DFT results

r2SCAN meta-GGA gives Li2ThSnSe4 [P2/m] (remark: doubtful) a m$_{h}$* (harmonic average over directions) of 0.574 mₑ. DFT (PBEsol) gives RbKNb$_{2}$O$_{6}$ [I4mm, #107] (remark: doubtful) a m$_{h}$* (harmonic average over directions) of 1.454 mₑ.